Simulation summary

compound, space group, method, theoretical band gap [eV]
Ac2GaSi, P21/m, r2SCAN, 0.00
Ba₃In₂O₅F₂, I4/mmm, HSE06, 3.22